| Crystal | System | Method | Remark | ¹⁷O NMR quadrupolar coupling parameter C_Q [MHz] |
|---|---|---|---|---|
| glassy InGaZnO<sub>4</sub> | O atom (bonded to 1 In, 1 Ga and 2 Zn; 2.74 Å from the defect) at an O vacancy holding one H (charge +1; as H on metal; the missing O was bonded to 2 Ga and 2 Zn; nearest metals Zn at 1.7 Å, Ga at 1.7 Å, Ga at 2.3 Å, Zn at 2.6 Å and Zn at 3.6 Å) | HSE06 on r2SCAN geometries | such values missed their lab check; a learned potential made the glass; the sign means little, as η is near 1 | -2.48 |